At the MS-PBEl level, a sheet of IrNi3Se8 (P-3m1) (1 layer) shows a near-Fermi-level density of states (DOS, window half-width ≈ 0.2 eV) of 0.512 states/eV per atom. At the r2SCAN meta-GGA level, CsPb2Cl5 (Immm) shows a formation energy from the elements of -1.64 eV/atom.